DFT results

Crystal & Space group & System & Theory & Remark & Result \\
\hline
(0001) face of wurtzite-structure ZnO after hydroxylation, carrying 5.6 OH bridges per nm² & - & Cl atom (bonded to Al, and to Zn of the surface; Cl-Al 2.46 Å, Cl-surface Zn 2.63 Å) of intact adsorbed AlCl3, coverage 0.92 × 10¹⁴ cm⁻² & PBEsol ΔSCF on r²SCAN+rVV10 geometries & its lab check passed, but had no case like this; the slab has an unscreened polarization field; partly dissociated, with a bond stretched by over 18%; the slab's own field lowers the top's lines by roughly 0.2 eV against the substrate's; at best metastable, as a reacted form is lower; a bond of the surface opens & Cl 2p3/2 binding energy (referenced to the vacuum level of the adsorbate-free surface, calibrated to one measured line) 201.43 eV \\
amorphous indium gallium oxide with an atomic In:Ga ratio of 1:5 & - & O atom (bonded to 3 Ga; 2.41 Å from the defect) at an O vacancy holding one H (charge -1; as H on metal; the missing O was bonded to 3 Ga; nearest metals Ga at 1.6 Å, Ga at 1.8 Å, Ga at 2.5 Å, Ga at 3.4 Å and Ga at 3.6 Å) & r2SCAN & not checked against measurements; a learned potential made the glass; metals trap two of the electrons, and in HSE06 such forms are almost never as stable as charge +1; without the cell's charged background, about 0.2 eV higher per unit of positive charge; with the core hole its sign may differ & initial-state O 1s binding energy relative to the average for oxygen in the defect-free film 0.08 eV; defect-induced initial-state shift in the O 1s binding energy of the same atom -0.43 eV \\
O vacancy in the near-interface region of SiO$_2$ on polar-face 4H-SiC & - & 5.6 Å into the amorphous SiO2 from interface 2, the C face, (000-1), of 4H-SiC against SiO2, total charge 0, reaction: Si-Si + H2O → Si-OH + H-Si & r²SCAN+rVV10 & one path at one site in one model; an end point may not be fully relaxed; not checked against measurements & E$_{IS}$ − E(site⁰) − E(H$_2$O, gas) -0.29 eV; transition-state energy relative to the isolated neutral site and gas-phase H$_2$O 1.59 eV; energy of the reaction-path end point relative to the neutral site and H$_2$O at infinite separation -1.59 eV \\
NbAl$_3$ & I4/mmm, no. 139 & substitutional nickel on the aluminum site, lowest-energy inequivalent site & RPBE on r²SCAN geometries & not checked against measurements & heat of solution of nickel (references: bulk Ni and bulk Al) 0.31 eV \\
initially bare InP(110), after adsorbing 4.1 Br per nm² & - & removal of one surface atom as PBr3(g), 1.47 nm² cell & r²SCAN+rVV10 & not checked against measurements; a rebuilt layer, which a real surface needn't reach; an upper bound & E$_{removal}$ (easiest site found, any ligands from the surface) 6.63 eV \\
beta-Ga$_2$O$_3$ & - & complex formed by substitutional nitrogen on the oxygen site and substitutional tin on the gallium site, charge +1, spin 1/2, on the Ga site with 6 O at a mean 2.00 Å and the O site with 3 Ga at a mean 1.87 Å, about Cs symmetry, nucleus: O with 3 Ga at 1.82 to 1.95 Å, 2.93 Å from the atom with the most spin, mean of 2 alike & PBEsol on HSE06 geometries & - & isotropic ¹⁷O HFCC -0.03 MHz; anisotropic part b of the ¹⁷O hyperfine interaction (A∥ = a$_{iso}$ + 2b) -2.95 MHz; ¹⁷O NQCC 5.16 MHz; net spin within the atom's Voronoi cell 0.016 electrons \\
Ru(0001), with a quarter layer of O in hcp hollows (2×2) & - & band of the symmetric Ru-C stretch of CH3 bonded to three Ru (one mode per cell) at the reacting site after the step AlMe3 → AlMe2* + Me*, 1.0 nm² supercell & rev-vdW-DF2 & such values missed their lab check in r2SCAN+rVV10; the product may have lower forms & vibrational frequency in the harmonic approximation 364 cm-1 \\
non-polar orthorhombic (Pbcn) HfO2 with C on 1.56% of the anion sites and compensating vacancies on 1.56% of the O sites & - & Hf$_{32}$CO$_{62}$ supercell, zero stress & r²SCAN+rVV10 & - & volume per cation 35.96 Å^3 \\
4H-SiC & P63mc & Mg on Si's site next to interstitial F, 4H polytype, charge 0, spin 1/2, on the quasi-cubic site of Si, about Cs symmetry, nucleus: Si with 4 C at 1.86 to 1.93 Å and 1 Mg at 2.64 Å, 1.86 Å from the atom with the most spin & DD-PBE0 on HSE06 geometries & - & net spin within the atom's Voronoi cell 0.013 electrons \\
BaSnO$_3$ & Pm$\bar{3}$m, no. 221 & cubic perovskite phase, loaded in tension along [100] under uniaxial-stress conditions & r2SCAN & past the first instability in r2SCAN & d$_{min}$(Sn–O) at peak stress (neighbor pairs of the unstrained lattice) 1.99 Å; largest separation of initially neighbouring tin and oxygen atoms at the highest stress reached 2.53 Å; d$_{min}$(Ba–O) at peak stress (neighbor pairs of the unstrained lattice) 2.82 Å; largest separation of initially neighbouring barium and oxygen atoms at the highest stress reached 3.22 Å \\
(2×1)-reconstructed silicon (100) surface with one chlorine atom bonded to each dimer atom & - & one impact of a neutral 50 eV Xe atom, normal incidence, aimed 0.1 Å from the highest Si atom, on a line passing 0.75 Å from an Cl 1.9 Å above the top and 0.10 Å from an Si at the top, slab at 0 K, at the moment of greatest force on the projectile & r²SCAN molecular dynamics & one trajectory, not a mean & force acting on the projectile 27.9 eV/Å; projectile–Cl nearest-neighbor distance 1.90 Å; depth of the projectile relative to the highest host atom (positive below, negative above) -3.29 Å; kinetic energy (KE) of the impinging particle 32.43 eV \\
the second transition state in the aqueous cleavage of the Si-O bond of Si(CH3)3-OH (a cluster model of a low-k organosilicate) by OH⁻ & - & 3 further explicit waters, etchant at 1 mol/L, associative path; at this point: Si-O breaks & ωB97M-V/SMD//B3LYP-D4 & - & WBI of the Si–O bond to the leaving group 0.21; IAO charge on the central Si atom 1.55 e; partial charge on the leaving oxygen from intrinsic atomic orbital analysis -0.88 e \\
IrO2 & P42/mnm & I trapped at a vacancy of O, I next to 4 Ir and 6 O, including the vacancy's formation, I taken from I2 gas, removed O referred to the pure element & RPBE on rescaled r²SCAN geometries & not checked against measurements & dissolution energy neglecting zero-point vibrations 6.95 eV; ΔE$_{sol}$ (with r2SCAN ZPE correction) 6.98 eV \\
alpha-Al2O3 & R-3c & As on Al's site, net spin 0 μB at charge +2 and 1 μB at charge +1 & HSE06 & one charge is never the lowest (negative U); such values missed their lab check & spectral width of the emission at T = 0 K (e⁻ capture, initial q = +2) 0.97 eV; 0 K emission peak width (FWHM) for capture of a VBM hole by the +1 charge state 0.85 eV \\
Ni(Me-amd)2 adsorbed on Al-terminated Ni2Al3(10-11) & - & Me-amd: N,N'-dimethylacetamidinate & optB88-vdW//rev-vdW-DF2 & the same calculation in rev-vdW-DF2 missed its lab check on binding energies; some starts fell apart, so it may be short-lived & harmonic ΔG$_{ads}$ at 200 °C, 10 Pa -3.80 eV; harmonic ΔG$_{ads}$ at 300 °C, 10 Pa -3.44 eV; harmonic ΔG$_{ads}$ at 400 °C, 10 Pa -3.08 eV \\
MoN & Pnma & dissolved Hf, rich limits set by the pure elements or spontaneous vacancies, ignoring other compounds & PBEsol on r²SCAN geometries & the same calculation in r2SCAN missed its lab check; the perfect host can distort, which makes this less sure; this route is in doubt & Mo-rich equilibrium activation enthalpy of diffusion via V_Mo, with its most stable site as the zero of energy 3.99 eV; activation energy for Mo-vacancy-mediated diffusion at equilibrium under N-rich conditions, referenced to the most stable site 2.92 eV \\
C_N centre near the interface of Al$_2$O$_3$-capped GaN(0001) & - & distance from interface 1 4.1 Å, within GaN, (0001) Ga-face in contact with Al$_2$O$_3$ & TASK & one site in one model; shallow levels aren't counted & lowest-energy charge state with the Fermi level at the GaN valence band edge 0.00 e; stable charge state at the CBM of GaN -1 e \\
Pd2Al3 & P-3m1 & free-standing 1.03 nm thick (0001) film, 10 atomic layers, both faces Al-terminated and cut 1.02 Å above the next Pd layer & r2SCAN & - & N(E$_F$) 0.182 states/(eV atom) \\
α-GaN & - & complex formed by substitutional scandium on the gallium site and interstitial lithium, charge +1, atom: Sc with 4 N at 2.05 to 2.08 Å, part of the defect & r2SCAN & - & net Bader charge on Sc in the ground state 1.88 e \\
amorphous 3:2:1 indium-gallium-zinc oxide & - & O atom (bonded to 2 In and 2 Ga; 3.90 Å from the defect) at an O vacancy holding one H (charge -1; as H on metal; the missing O was bonded to 1 In, 1 Ga and 1 Zn; nearest metals In at 1.9 Å, Ga at 2.0 Å, Zn at 2.4 Å, In at 2.5 Å and Ga at 3.0 Å) & r2SCAN & not checked against measurements; a learned potential made the glass; it may ionize in a larger cell; metals trap two of the electrons, and in HSE06 such forms are almost never as stable as charge +1; includes a lasting rearrangement of the glass; without the cell's charged background, about 0.2 eV higher per unit of positive charge; with the core hole its sign may differ & initial-state O 1s binding energy relative to the average for oxygen in the defect-free film 0.34 eV; defect-induced initial-state shift in the O 1s binding energy of the same atom -0.15 eV \\
ordered In$_{0.25}$Al$_{0.75}$As & P$\bar{4}$3m, no. 215 & substitutional chlorine on the arsenic site, ordered alloy & r2SCAN & - & r$_{min}$(Cl–Al), charge state q = +2 2.56 Å; Cl dopant offset from the lattice site at q = +2 0.16 Å; r$_{min}$(Cl–Al), charge state q = 0 2.34 Å; Cl dopant offset from the lattice site at q = 0 1.08 Å \\
O_i in a-Ga-Zn-O (Ga:Zn = 1:1) & - & - & HSE06 (relaxed in HSE06) & a learned potential made the glass; not checked against measurements, and a related check on crystals missed & σ(U) over sites 0.24 eV \\
C & Fd$\bar{3}$m, no. 227 & substitutional bismuth, neutral charge state, 1 unpaired electron, defect concentration 1 × 10²⁰ cm⁻³, T = 300 K, RTA & r²SCAN + T-matrix and Boltzmann transport & this method missed its lab check; leaves out scattering by the defect's spin or reorientation & phonon frequency f_50 at 50% of the accumulated κ$_{ph}$ 13 THz; Λ$_{ph}$ at 50% cumulative κ$_{ph}$ 95 nm \\
amorphous 1:3:6 indium-gallium-zinc oxide & - & 11 O atoms (those within 4 Å of the defect) at an O vacancy holding one H (charge -1; as H on metal; the missing O was bonded to 3 In and 1 Zn; nearest metals In at 2.1 Å, Zn at 2.3 Å, In at 2.4 Å, In at 2.4 Å and In at 3.1 Å) & r2SCAN & not checked against measurements; a learned potential made the glass; it may ionize in a larger cell; metals trap two of the electrons, and in HSE06 such forms are almost never as stable as charge +1; without the cell's charged background, about 0.2 eV higher per unit of positive charge & mean O 1s binding energy shift in the initial-state approximation, relative to the same atoms without the defect -0.14 eV \\